When the F-Be pair (F_N–Be_Ga) in GaN (charge state -1, C1 symmetry, close to Cs) is calculated with PBEsol at r²SCAN's lattice, the bond length r(F–Be) in the defect centre is 1.627 angstrom.